rev-vdW-DF2 gives HfZrTa4Nb6N12 in Cm, no. 8 (remark: doubtful: it includes the strain energy of another functional's geometry) an energy of mixing from HfTa2Nb3N6 and ZrTa2Nb3N6 in the Pm structure of -0.515 meV/atom.